Calculated properties

When the (10-10) surface of Sr2MgH6 (space group P-3m1) (9.4 Å film) is calculated with PBE, the VBM depth below vacuum is 2.76 eV.
When a neutral P vacancy defect (VP) in In4N2PSb (space group P1, No. 1) (32-atom supercell, referenced to the pure elements) is calculated with PBE (remark: doubtful: it includes the strain energy of another functional's geometry), the formation enthalpy is -0.42 eV.
We ran PBE+D3(BJ) on HfSe6TiZr (space group Cm, No. 8) (remark: doubtful) and found that its electronic density of states near the Fermi level (within about 0.2 eV) is 0.171 states/eV per atom.
Measurements on Al (phase not stated) find a work function of 4.28 eV (polycrystal or average over low-index faces). We ran PBE on the hexagonal close-packed aluminum (10-10) surface (14.8 Å thick) and found that its vacuum work function is 4.24 eV.
We ran PBE+D3 on GeMg2O6Si (space group Cm, No. 8) (remark: doubtful: it includes the strain energy of another functional's geometry) and found that its excess enthalpy over a mechanical mixture of C2/m MgGeO3 and C2/m MgSiO3 is 8.391 meV/atom.
When the (11-20) surface of InGaPSb (space group R3m) (4.3 Å film) is calculated with PBE+D3 (remark: doubtful: it includes the strain energy of another functional's geometry), the γ_surf is 0.37 J/m2.
When In substituting for W (InW) in MoS3TeW (space group P3m1, No. 156) (1 of 4 replaced) is calculated with PBEsol (remark: doubtful: it includes the strain energy of another functional's geometry), the energy of substitution is 4.56 eV.
When a neutral O vacancy (site 2 of 6) in Al3GaO6 (space group Cm) (30-atom cell) is calculated with r²SCAN, the average outward breathing displacement of the defect's nearest neighbours is -0.128 Å and the displacement d_max of the most displaced host atom is 0.181 Å.
When a neutral Ti vacancy defect (VTi) in GeO8SiTi2 (space group Immm, No. 71) (36-atom supercell, referenced to the pure elements) is calculated with r²SCAN, the formation enthalpy is 15.12 eV.
We ran PBEsol on Al2AsP (space group R3m, No. 160) ((0001) biaxial strain ε = +1.2% (a {111} plane of the underlying cubic structure)) and found that its a-axis lattice constant is 3.989 Å and its c-axis length is 19.21 Å.
We ran PET-OMAD-S (machine-learned potential) on the C2SiTi (10-10) surface (space group P6_3mc, No. 186) (13.8 Å thick) and found that its γ_surf is 1.65 J/m2.
We ran PBE on a neutral Se vacancy (next to 2 Al and 1 Ga) in a sheet of Al2InGaSe4 (32-atom cell) and found that its geometric thickness (center to center of the outermost atoms) is 5.321 Å, its average outward breathing displacement of the defect's nearest neighbours is -0.179 Å and its displacement d_max of the most displaced host atom is 0.429 Å.
In the lab, BiI3 (R-3) shows a formation enthalpy of -150.6 kJ/mol (trigonal, D0_5 type, 298.15 K). When rhombohedral bismuth triiodide is calculated with r2SCAN+D3(BJ) (remark: doubtful: it includes the strain energy of another functional's geometry), the formation enthalpy is -0.80 eV per atom.
We ran LDA on C2Hf3N2Zr3 (space group P1, No. 1) and found that its electronic density of states near the Fermi level (within about 0.4 eV) is 0.508 states/eV per atom.
When a (100) thin film of MoSi2Ti (~8 Å thick, indexed on the ordered crystal's axes, outermost Ti replaced by Zr) is calculated with r²SCAN, the electronic density of states near the Fermi level (within about 0.2 eV) is 0.576 states/eV per atom.
When a neutral Se antisite on the Ta site (SeTa) in S3SeTaW (space group P3m1, No. 156) (cell size N_atoms = 24) is calculated with PBE+D3(BJ), the average outward breathing displacement of the defect's nearest neighbours is 0.104 Å and the displacement d_max of the most displaced host atom is 0.126 Å.
We ran r2SCAN+rVV10 on Pt substituting for Rh (PtRh) in MoRh (space group R-3m, No. 166) (-1% (0001) biaxial strain ({111} of the parent cubic lattice), 1 out of 16 replaced) and found that its energy of substitution is -0.28 eV.
When thiospinel CuS4Ti2 is calculated with PBE, the formation enthalpy is -1.18 eV per atom.
We ran PBEsol on a neutral Al antisite on the Re site (AlRe) in AlRe2 (space group I4/mmm, No. 139) (cell size N_atoms = 27) and found that its electronic density of states near the Fermi level (within about 0.4 eV) is 0.428 states/eV per atom.
We ran PBE0 on Bi2Sb6SeSTe10 (space group Pm) and found that its calculated electronic band gap is 0.82 eV.
When gamma-CuTi is calculated with PBEsol, the electronic density of states near the Fermi level (within about 0.2 eV) is 0.601 states/eV per atom and the mean Fermi speed is 3.942 10⁵ m/s.
We ran PBE on the MoNTi (110) surface (space group I4_1md, No. 109) (5.9 Å thick) and found that its vacuum work function is 3.47 eV.
When a neutral In antisite on the Al site (InAl) in AlInO3 (space group R32, No. 155) (40-atom supercell, referenced to the pure elements) is calculated with r²SCAN (remark: doubtful: it includes the strain energy of another functional's geometry), the formation enthalpy is 3.45 eV.
We ran r²SCAN on a neutral N interstitial defect (N(i)) in platinum (Pt) (27-atom supercell, referenced to the pure elements) (remark: doubtful: it includes the strain energy of another functional's geometry) and found that its formation enthalpy is 1.99 eV.